Q: What does harmonic transition-state theory on r²SCAN+rVV10//rev-vdW-DF2 give for the reaction HCOOH* → HCOO* + H* on Ir(211) precovered with 1.6 hfac per nm² (1.82 nm² cell, hfac: hexafluoroacetylacetonate) (remark: the same calculation in rev-vdW-DF2 missed its lab check on clean surfaces' barriers)?
A: The log10 of the forward rate constant in s⁻¹ (200 °C) is 9.6, the log10 of the forward rate constant in s⁻¹ (300 °C) is 10.2, the log10 of the forward rate constant in s⁻¹ (400 °C) is 10.6 and the log10 of the backward rate constant in s⁻¹ (300 °C, per site at unit coverages) is 1.2.

Task: estimate the harmonic transition-state theory on r²SCAN+rVV10//rev-vdW-DF2 result for the reaction Rh(CH2CHCH2)3* + O* → Rh(CH2CHCH2)2(CH2CHCH)* + OH* on Rh(111) (remark: the same calculation in rev-vdW-DF2 missed its lab check on barriers; a lower path, on which other bonds change too, may exist; the barrier may be far too high, as the path may not begin at the reactant's lowest pose; the slab's lower magnetic state isn't used).
Answer: log10 of the forward rate constant in s⁻¹ (200 °C, per site at unit coverages) -1.5, log10 of the forward rate constant in s⁻¹ (300 °C, per site at unit coverages) 1.2 and log10 of the forward rate constant in s⁻¹ (400 °C, per site at unit coverages) 3.0

Task: estimate the harmonic transition-state theory on rev-vdW-DF2 result for the reaction Mo((CH3)3CN)2(N(CH3)2)2* → Mo((CH3)3CN)(N(CH3)2)2* + (CH3)3CN* on Si-terminated tetragonal MoSi2(112) precovered with 2.4 N(CH3)2 per nm² (slab cell with a surface area of 1.65 nm²) (remark: this method missed its lab check on clean surfaces' barriers; the surface itself rearranges; the layer rearranges into a higher form than its reference, and a lower one may exist; may be too fast, as any rise to the separated fragments isn't counted).
Answer: log10 of the forward rate constant in s⁻¹ (200 °C) -10.1, log10 of the forward rate constant in s⁻¹ (300 °C) -6.2, log10 of the forward rate constant in s⁻¹ (400 °C) -3.5 and log10 of the reaction probability per collision from the gas (300 °C, if the layer doesn't block it) -11.9

Q: What does harmonic transition-state theory on r²SCAN+rVV10//rev-vdW-DF2 give for the reaction Ru(cymene)(chd)* → Ru(cymene)* + chd* on Ru(10-15) precovered with 0.6 cymene per nm² (1.69 nm² cell, chd: 1,3-cyclohexadiene, cymene: p-cymene) (remark: the same calculation in rev-vdW-DF2 missed its lab check on clean surfaces' barriers; an adsorbate's ring lies on the surface, and has nearly left its metal; it may split as it lands; the barrier may be far too high, as the path may not begin at the reactant's lowest pose; the layer rearranges into a higher form than its reference, and a lower one may exist; close to its periodic image, so may depend on the cell's size; the search may have missed a lower arrangement of the layer; may be too fast, as any rise to the separated fragments isn't counted)?
A: The log10 of the forward rate constant in s⁻¹ (200 °C) is 2.4, the log10 of the forward rate constant in s⁻¹ (300 °C) is 4.3 and the log10 of the forward rate constant in s⁻¹ (400 °C) is 5.7.

Task: estimate the harmonic transition-state theory on optB88-vdW//rev-vdW-DF2 result for CH<sub>3</sub>CH<sub>2</sub>CH* → CH<sub>3</sub>CH<sub>2</sub>C* + H* on D0₂₃-ZrAl<sub>3</sub>(110), Al-terminated (remark: the same calculation in rev-vdW-DF2 missed its lab check on barriers).
Answer: log10 of the forward rate constant in s⁻¹ (200 °C) 2.2, log10 of the forward rate constant in s⁻¹ (300 °C) 4.1, log10 of the forward rate constant in s⁻¹ (400 °C) 5.5 and log10 of the backward rate constant in s⁻¹ (300 °C, per site at unit coverages) 7.5

Task: estimate the harmonic transition-state theory on RPBE//rev-vdW-DF2 result for the reaction Ti(CH3)Cl3* → TiCl3* + CH3* on Al-terminated γ-TiAl(110) precovered with 3.7 CH3CH(CH2)CH3 per nm² (slab cell with a surface area of 1.37 nm²) (remark: the layer rearranges into a higher form than its reference, and a lower one may exist; the saddle has no imaginary mode on a rigid slab; may include a further rebuilding of the surface; may be too fast, as any rise to the separated fragments isn't counted; the reactant is unbound in this method, so this means little).
Answer: log10 of the forward rate constant in s⁻¹ (200 °C) 6.9, log10 of the forward rate constant in s⁻¹ (300 °C) 8.1 and log10 of the forward rate constant in s⁻¹ (400 °C) 8.9

Task: estimate the harmonic transition-state theory on RPBE//rev-vdW-DF2 result for hydrogen loss from adsorbed HCHO (HCHO* → HCO* + H*) on the Si/Ti-terminated C54-TiSi<sub>2</sub>(131) slab with bulk axes a < b < c.
Answer: log10 of the forward rate constant in s⁻¹ (200 °C) 3.8, log10 of the forward rate constant in s⁻¹ (300 °C) 5.4, log10 of the forward rate constant in s⁻¹ (400 °C) 6.5, log10 of the backward rate constant in s⁻¹ (300 °C, per site at unit coverages) 7.0 and log10 of the reaction probability per collision from the gas (300 °C) 0.0

Task: estimate the harmonic transition-state theory on rev-vdW-DF2 result for the reaction Cu(hfac)(cod)* → Cu(cod)* + hfac* on Al/Cu-terminated θ-CuAl2(101) (cod: 1,5-cyclooctadiene, hfac: hexafluoroacetylacetonate) (remark: this method missed its lab check on barriers; it probably has a faster way to split).
Answer: log10 of the forward rate constant in s⁻¹ (200 °C) 9.5, log10 of the forward rate constant in s⁻¹ (300 °C) 10.2, log10 of the forward rate constant in s⁻¹ (400 °C) 10.7 and log10 of the reaction probability per collision from the gas (300 °C) 0.0